Task: estimate the r2SCAN result for a free-standing 1.84 nm thick (010) film of NiSi (space group Pnma) (11 atomic layers, with 3.5 O atoms/nm² adsorbed in an ordered layer on the top face, 300 K, current along [100], by projection on atomic spheres).
Answer: share of the ballistic conductance (on the adsorbed O) 0.6 %, share of the ballistic conductance (layer 1 from the top, Ni/Si) 8.3 %, share of the ballistic conductance (layer 2 from the top, Ni/Si) 7.8 %, share of the ballistic conductance (layer 3 from the top, Ni/Si) 8.3 %, share of the ballistic conductance (layer 4 from the top, Ni/Si) 8.8 % and share of the ballistic conductance (layer 5 from the top, Ni/Si) 9.1 %

Q: What does PBEsol give for a freestanding 1.06-nm-thick (10-10)-oriented thin film of Co (space group P63/mmc) (10 atomic planes, top and bottom Co-terminated, each 0.71 Å from the next plane inward as cut, 300 K, [1-210] transport direction, from projections on atom-centered spheres)?
A: The share of the ballistic conductance (layer 1 from the top) is 11.2 %, the share of the ballistic conductance (layer 2 from the top) is 9.8 %, the share of the ballistic conductance (layer 3 from the top) is 10.2 %, the share of the ballistic conductance (layer 4 from the top) is 9.3 % and the share of the ballistic conductance (layer 5 from the top) is 9.5 %.